Computed values

* tetragonal NbFe2Pd9 (P4/mmm, #123), neutral boron interstitial defect, 48-atom host supercell, chemical potentials taken from the elemental phases: r2SCAN (remark: not the ground state; doubtful: it includes the strain energy of another functional's geometry) defect formation enthalpy ΔHf 0.5 eV
* hexagonal Ta5C2N3 (P-6m2, #187), neutral interstitial nitrogen, 40-atom host supercell, chemical potentials taken from the elemental phases: r2SCAN defect formation enthalpy ΔHf -0.6 eV